[PBEsol on HSE06 geometries] alpha-alumina, Y-on-Al substitution neighboring a F-on-O substitution, charge 0, spin 1/2, about C1 symmetry, nucleus: Al with 6 O at 1.77 to 2.00 Å, 3.6 Å from the atom with the most spin (remark: this charge is never the stable one; the isotropic part lacks core polarization): isotropic ²⁷Al hyperfine coupling a = 39.5 MHz, axial ²⁷Al hyperfine coupling b (A∥ = a + 2b) = 1.30 MHz
[PBEsol ΔSCF on r²SCAN+rVV10 geometries] bare Co(0001) surface, surface Co atom (bonded to 9 Co, and to Cl of the adsorbate; level with the adsorbate-free surface's top heavy atom; one of 6 alike) beside reacted GaCl3 (split into ClGa (on Co) and 2 × Cl (on Co)), adsorbate coverage of 1.19 per nm² (remark: its lab check passed, but had no case like this; other products may be lower; about the mean of a spin-split line): core-level Co 2p3/2 binding-energy shift (relative to the substrate's own line) = -0.25 eV
[r2SCAN] O interstitial near the Al₂SiO₅/GaN(0001) interface, 3.1 Å into the amorphous Al2SiO5 from interface 2, the N face, (000-1), of GaN against Al2SiO5, bonded to 1 Al + 1 O at charge +1, bonded to 1 Al + 1 Si at charge -2 (remark: one site in one model; includes a wider rearrangement of the stack; the defect moves or rebonds away from this site; the same calculation in HSE06 missed its lab check): transition level above valence band of GaN (0/-2) = 1.18 eV
[RPBE//rev-vdW-DF2] reaction Rh(EtCp)* + O* → Rh(cyclo[C(CHCH3)CHCHCHCH])* + OH* on Rh(100) (remark: this method puts whole depositions too far uphill; an adsorbate's ring lies on the surface, and has nearly left its metal): reaction energy (each species adsorbed separately) = 0.00 eV
[HISS] 4H-silicon carbide (P6₃mc), interstitial H atom neighboring a Cl-on-C substitution, C k-site, spin moment 1 μB at q = +1, 0 μB at q = 0, not the ground-state structure at q = 0 but a metastable one (remark: depends on the cell's size; such barriers missed their lab check, and real ones can be far lower): classical capture barrier from the configuration-coordinate curves (electron capture at charge +1) = 0.03 eV, Marcus capture barrier (electron capture at charge +1) = 0.00 eV
[transition-state theory on r²SCAN+rVV10] Ru(10-10) bearing 1.1 terrace Cl per nm², etch step *RuCl2 + *Cl → RuCl3(g) (the Ru is an adatom, and takes Cl from the terrace), surface area of 0.92 nm² per cell (remark: not checked against measurements; its electronic state is in doubt; r2SCAN+rVV10's magnetism here may be an artefact; the products lie above the transition state): log10 of the rate constant of crossing the barrier in s⁻¹ (25 °C) = 4.9, log10 of the rate constant of crossing the barrier in s⁻¹ (250 °C) = 8.2, log10 of the rate constant of crossing the barrier in s⁻¹ (600 °C) = 10.0
[DD-PBE0 on r²SCAN geometries] silver interstitial in amorphous Al₃O₃N, charge state -1, EF at midgap, averaged over the lowest-energy site of each cell (remark: not checked against measurements; a learned potential made the glass): solution energy (against a free Ag atom) = 1.72 eV
[LAK on r²SCAN geometries] GaAlAs₂:Si (P-4m2, [Si] = 6.8×10²⁰ cm⁻³, 6.25% of Al sites), ordered alloy, periodically repeated neutral dopants, lattice constants fixed at the undoped r2SCAN values, no SOC (remark: not checked against measurements): theoretical band gap of the undoped host = 1.811 eV
[r²SCAN+rVV10] hydroxylated m-HfO₂(-111) with 2.3 terminal and 2.3 bridging OH groups per nm², band of the Zr-O stretch of OH bonded to Hf and Zr (mixed with the bend of OH bonded to Hf and Zr; one mode per cell) at the reacting site after the step O-H* + ZrCl4 → O-ZrCl3* + HCl, in-plane cell area of 1.3 nm² (remark: such values missed their lab check in r2SCAN+rVV10; the product may have lower forms; less sure, as it couples to atoms that were held): harmonic wavenumber = 599 cm-1
[r2SCAN] tantalum nitride (P-6m2), cleavage fracture on a (10-10) plane decorated with Si_N substitutional defects, WC structure type, 2.95 Si/nm² = 1 per 4 primitive 2D cells, no net cell charge, interplanar spacing at the cut 1.70 Å, terminations N and Ta on the two faces (remark: r2SCAN probably overstates the clean faces' magnetism; the guest affects this cut only indirectly): traction (at a rigid opening of 2.2 Å) = 2.79 GPa
[rev-vdW-DF2 on r²SCAN+rVV10 geometries] non-crystalline Al₃O₃N, one Kr atom, lowest-energy site in one cell, centered 1.56 Å from the nearest atom of the pristine glass, shortest contact Kr–O 2.78 Å (remark: not checked against measurements; a learned potential made the glass; bonds of the glass change): solution energy (from the free gas, negative if bound) = 2.27 eV
[HISS] O vacancy defect near the interface of an amorphous SiO₂ film with a β-Ga₂O₃(-201) substrate, 3.0 Å into the amorphous SiO2 from interface 1, at a site bonded to 2 Si, Fermi level at the VBM of β-Ga2O3, against O2 molecules (remark: one site in one model; not converged with the cell's size; not checked against measurements): formation energy (charge +2) = -1.34 eV
[r²SCAN molecular dynamics] clean Si(100) (p(2×2), buckled dimers), one impact of a neutral 25 eV Ne atom, perpendicular impact, aimed 1.79 Å laterally from a surface Si atom at the very top and 0.84 Å from a deeper Si atom 1.4 Å beneath the top, 0 K slab (remark: not checked against measurements; one trajectory, not a mean): kinetic energy of the reflected Ne = 2.82 eV, share of its energy that the reflected Ne keeps = 11.3 %, exit angle of the reflected Ne (from the normal) = 22 degrees, scattering angle of the reflected Ne (from its incident direction) = 158 degrees
[r2SCAN] tetragonal SrTiO3 (I4/mcm), Ta on Ti's site, charge +1 (remark: such values missed their lab check, which had only other elements): initial-state Sr 3d binding-energy shift from the perfect crystal (mean over 8 atoms 3.4 Å from the defect's centre) = 0.03 eV, initial-state Ti 2p binding-energy shift from the perfect crystal (one atom 3.9 Å from the defect's centre) = 0.03 eV
[r²SCAN with semicore states] amorphous In-Ga oxide (In:Ga = 2:1), O atom (bonded to 3 In at 2.05 to 2.13 Å), defect-free, quenched sample 4 (remark: such values missed their lab check; a learned potential made the glass): quadrupole coupling C_Q of ¹⁷O = 4.97 MHz
[PBEsol ΔSCF on r²SCAN+rVV10 geometries] bare Mo(110), C atom (bonded to 2 H, N and C) of intact adsorbed HNEtMe, coverage 0.89 per nm² (remark: not checked against measurements): core-level C 1s binding-energy shift (relative to C bonded to 2 H, N and C in gaseous HNEtMe, after adding the adsorbate-free surface's work function) = -0.66 eV